Simulation summary

1. amorphous phase of In-Ga-Zn-O with 2:1:3 cation stoichiometry, Zn atom (bonded to 3 O at 1.81 to 2.02 Å), no defects, quench #5: DFT-r2SCAN (remark: such values missed their lab check; a learned potential made the glass) nuclear quadrupole coupling constant C_Q of ⁶⁷Zn 51.1 MHz, EFG tensor asymmetry 0.81
2. bixbyite In2O3 [Ia-3], Ga on In's site next to a vacancy of In, on the In site with 6 O neighbours at a mean 2.19 Å and the In site with 6 O neighbours at a mean 2.19 Å, net spin 0 μB at charge -1 and 1 μB at charge -2, in a metastable form at charge -1: DFT-HSE06 (remark: a lower electronic state was found; one charge is never the lowest (negative U); one vibration describes it poorly; the host also self-traps holes; such barriers missed their lab check, and real ones can be far lower) classical hole capture barrier at charge -2 from the configuration coordinate diagram 0.13 eV
3. bare NiAl(110), ordered monolayer of the alcohol C18H38O (R-OH → RO* + ½ H2, R = octadecyl): r2SCAN+rVV10 on rev-vdW-DF2 geometries (remark: this kind of calculation missed its lab check) grafting density that minimizes the energy per molecule (candidates 3.46 and 4.33) 4.33 molecules/nm²
4. GaN [F4̄3m, no. 216], fully relaxed (111)[11̄0] shear deformation: DFT-r2SCAN small-strain shear modulus 82 GPa
5. bare Mo(110), C atom (bonded to H, 2 C and Ru; one of 4 alike) of intact adsorbed Ru(EtCp)2, coverage 0.89 per nm²: PBEsol ΔSCF on r2SCAN+rVV10 geometries (remark: not checked against measurements; partly dissociated, with a bond stretched by over 18%; a charge-transfer final state, so the main line may lie higher) core-level C 1s binding-energy shift (relative to C bonded to H, 2 C and Ru in gaseous Ru(EtCp)2, a mean over 4 such atoms, after adding the adsorbate-free surface's work function) -0.49 eV
6. amorphous In-Ga-Zn oxide (In:Ga:Zn = 1:1:4), Zn atom (bonded to 4 O; 3.07 Å from the defect) at an O vacancy holding two H (charge +2; as one H on metal and a hydroxyl; the missing O was bonded to 2 In and 2 Zn; nearest metals In at 1.9 Å, Zn at 2.1 Å, Zn at 2.2 Å, Ga at 3.1 Å and In at 3.2 Å): DFT-r2SCAN (remark: not checked against measurements; a learned potential made the glass; without the cell's charged background, about 0.2 eV higher per unit of positive charge; with the core hole its sign may differ) Zn 1s XPS binding energy shift (initial-state approximation) referenced to the mean of all Zn sites in the defect-free film -0.06 eV, change in the atom's initial-state Zn 1s binding energy on introducing the defect 0.00 eV
7. gaseous AlCl(NH2), name: amidochloroaluminium: binary-encounter-Bethe (BEB) theory on G0W0 levels//ωB97X-D3(BJ) (remark: not checked against measurements) total ionization cross section at an incident electron energy of 10 eV 0.203 Å², total ionization cross section at an incident electron energy of 12 eV 0.673 Å², total ionization cross section at an incident electron energy of 15 eV 2.07 Å², total ionization cross section at an incident electron energy of 20 eV 4.38 Å², total ionization cross section at an incident electron energy of 30 eV 7.25 Å², total ionization cross section at an incident electron energy of 50 eV 9.28 Å²
8. amorphous Al2O3 on amorphous In3GaZn2O8, O atom (bonded to 1 H at 0.97 Å and 3 Al at 1.91 to 1.99 Å; bonded to the added H; 4.6 Å into the amorphous Al2O3 from the interface) at an O vacancy with added H and F (charge +2; 1.5 Å into the amorphous Al2O3 from the interface) in a stack: HSE06 ΔSCF (remark: atoms' shifts narrowly missed their lab check; one small model of the interface; includes a wider rearrangement of the stack) O 1s chemical shift from the average binding energy in the bulk-like region of the amorphous Al₂O₃ in the absence of the defect 2.43 eV
9. heavily doped Si (Fd-3m) with O substituting for 1.56% of the host atoms (7.7×10²⁰ cm⁻³), periodic neutral dopants on C2v sites, pristine r2SCAN cell, no SOC: LAK on r2SCAN geometries (remark: not checked against measurements) doping-induced shift of the lowest level of the split conduction band edge 0.007 eV, spectral weight of the lowest CBM-derived level 78 %, change in energy on doping of the second-lowest level arising from the conduction band edge splitting 0.142 eV, spectral weight of the second-lowest level formed by splitting of the conduction band edge Ec 16 %
10. Si dangling bond back-bonded to two Si and one O near the Al₂O₃/Si(001) interface, 0.6 Å into the Si from interface 1, the upper (001) face of Si against Al2O3, total charge +1, reaction: Si-H → bare Si + H in a nearby bond: DFT-r2SCAN (remark: one path at one site in one model; only H's modes are counted; the same calculation in HSE06 missed its lab check) ΔE_ZPE‡ (forward, H) -0.071 eV, ZPE correction to the forward barrier (D) -0.050 eV, ΔE_ZPE,rev (H) -0.069 eV, ZPE correction to the reverse activation energy (D) -0.049 eV, zero-point energy of the products minus that of the reactants, with hydrogen -0.002 eV, ZPE(final state) − ZPE(initial state), D isotope -0.001 eV
11. gaseous IrH(CO)3, name: tricarbonylhydridoiridium: binary-encounter-Bethe (BEB) theory on G0W0 levels//ωB97X-D3(BJ) (remark: not checked against measurements) peak total electron-impact ionisation cross-section 16.0 Å², incident electron energy at maximum ionization cross section 83 eV
12. perovskite-type SrTiO₃ in which barium replaces 4 of the strontium atoms in 8 formula units, one quasi-random cell, (111) film at -2% biaxial strain, space group Cc: r2SCAN+rVV10 (remark: not checked against measurements; for one orientation of the dopants) E(strained) − E(stress-free) 54.7 meV per formula unit, in-plane stress (σxx + σyy)/2 (tensile positive) -7.7 GPa
13. RuTi [Pm-3m], Mn migration by the vacancy mechanism, on Ti's site, paired with a vacancy of Ti: DFT-r2SCAN QTAIM charge of Mn in the ground-state configuration 0.62 e, Mn magnetic moment in the lowest-energy configuration 3.81 μ_B, defect-induced volume change upon relaxation, lowest-energy state -7.3 Å3, nearest manganese-ruthenium separation in the lowest-energy state 2.65 Å, nearest manganese-titanium separation in the lowest-energy state 3.00 Å
14. monoclinic HfO2 [P21/c], Tc on Hf's site, charge +3, atom: O with 1 Tc at 1.80 Å and 2 Hf at 2.27 to 2.32 Å, 1.8 Å from the defect: PBEsol ΔSCF on r2SCAN geometries (remark: such values missed their lab check; less sure, as charge may have moved towards the hole) O 1s core-level shift relative to the same site in the perfect crystal 1.71 eV, O 1s core-level binding energy shift relative to the average over O sites in the perfect crystal 1.48 eV
15. glassy La₂Si₂O₇, one triplet O2 molecule, at one cell's bottleneck, in a ring of 2 La, 2 Si and 4 O atoms, centred 2 Å from the nearest atom of the undisturbed glass, closest contact O to O 2.37 Å: PBE0-D3(BJ) on r2SCAN+rVV10 geometries (remark: not checked against measurements; a learned potential made the glass; bonds of the glass change; the search can miss sites where the gas takes an electron or reacts; a lower path may be missing) permeation activation energy EP (maximum along the most favorable pathway through the glass, measured from the free gas) 2.17 eV, diffusion barrier (highest point on the lowest-barrier path through the glass, relative to the lowest-energy site) 1.75 eV
16. Ga-Zn-O in the amorphous phase (Ga:Zn at. ratio 5:1), O atom (bonded to 2 Ga and 1 Zn; 2.78 Å from the defect) at an O vacancy with one H 3.9 Å away (charge -1; as H on metal; the missing O was bonded to 2 Ga and 2 Zn; the metals nearest to the vacant site are Ga at 1.4 Å, Ga at 1.7 Å, Ga at 2.1 Å, Ga at 3.0 Å and Ga at 3.6 Å): DFT-r2SCAN (remark: such values missed their lab check; a learned potential made the glass; metals trap two of the electrons) ¹⁷O quadrupole coupling C_Q (eQV_zz/h) 4.01 MHz, EFG tensor asymmetry 0.46
17. gas-phase dissociative electron attachment e⁻ + SbH(iPr)2 → Sb(iPr)2 + H⁻: B2GP-PLYP-D3(BJ)//ωB97X-D3(BJ) (remark: not checked against measurements) thermodynamic threshold (T = 0 K) 2.24 eV
18. Ga-Zn-O in the amorphous phase (Ga:Zn at. ratio 1:2), Zn atom (bonded to 4 O; 3.90 Å from the defect) at an O vacancy (charge +2; the missing O was bonded to 1 Ga and 2 Zn; nearest metals Ga at 1.9 Å, Zn at 2.6 Å, Zn at 3.0 Å, Ga at 3.0 Å and Zn at 3.6 Å): DFT-r2SCAN (remark: such values missed their lab check; a learned potential made the glass) nuclear quadrupole coupling constant C_Q of ⁶⁷Zn -29.2 MHz, EFG tensor asymmetry 0.76
19. W/o-Hf₀.₅Zr₀.₅O₂/W stack in short circuit ((001)-oriented Pca2_1 film, (110)-oriented metal), 8 cation planes, ordered alloy, bcc W strained to fit the film, single-domain abrupt model, P vs cubic fluorite, top-interface electrode layer of Pt instead of W, P↑ toward the top: LDA on r2SCAN+rVV10 geometries (remark: not checked against measurements; an electrode reconstructed) electric field across the film thickness (negative when opposing the polarisation) 7.4 MV/cm
20. rutile O₂Ti, Pt_Ti center, M_tot = 2 μ_B at q = +2, M_tot = 1 μ_B at q = +1: DFT-r2SCAN (remark: the spin is unsure; depends on the cell's size; such values missed their lab check) ħω_eff, charge state q = +2, along the +2/+1 configuration coordinate 33 meV, Franck–Condon energy EFC in final charge state +1, from the ground-state geometry of initial charge state +2 0.54 eV, dimensionless Huang–Rhys coupling constant S for the defect relaxing in charge state +1 from its charge +2 geometry 10, ħω_eff, charge state q = +1, along the +2/+1 configuration coordinate 36 meV, PL FWHM (0 K, electron capture, initial charge +2) 0.44 eV
21. an intermediate of the gas-phase ligand exchange AlH(CH3CH(CH3)O)(CH3) + AlH3 → AlH2(CH3CH(CH3)O) + AlH2(CH3), singlet, with both the old and the new bonds: ωB97X-D3(BJ) interatomic distance R(Al-C) for the bond cleaved during the reaction 2.13 Å, Mayer bond index of the Al-C bond that the reaction cleaves 0.58, interatomic distance R(Al-H) for the bond cleaved during the reaction 1.72 Å, Mayer bond index of the Al-H bond that the reaction cleaves 0.48, Al–H distance (bond formed in the reaction) 1.73 Å, Mayer bond order of the Al–H bond formed in the reaction 0.45
22. β-Si3N4(0001) with 6.0 NH2 and 6.0 NH per nm², reaction N-H* + AlMe2Cl → N-AlMe2* + HCl (first ligand exchange), 1.50 nm² cell: HSE06-D3(BJ)//r2SCAN+rVV10 with a ωB97M-V cluster correction (remark: not checked against measurements) reactant adsorption energy (negative if bound) -1.86 eV, overall reaction energy ΔE (isolated reactants → isolated products) 0.19 eV, energy of the adsorbed products relative to the separated reactants, prior to desorption -0.08 eV, desorption energy of the gas-phase product 0.27 eV
23. A-type La₂O₃, Zr_La–Hᵢ pair, defect charge of -2: DFT-r2SCAN Q_La (Bader, single atom at r = 4.8 Å from the defect centre) 2.07 e, Q_O (Bader, single atom at r = 5.1 Å from the defect centre) -1.37 e, average net Bader charge of 2 lanthanum atoms at a distance of 6.3 Å from the defect centre 2.07 e
24. PtSe₂/CuBiP₂S₆ heterostructure (monolayer on polar monolayer), √3×√3-on-1×1 heterostructure, rotation angle θ = 30°, misfit strain in the polar layer, which is polarized away from the PtSe₂ on its Cu-free side: rev-vdW-DF2 (remark: not checked against measurements) ΔV (vacuum above minus vacuum below) -0.326 V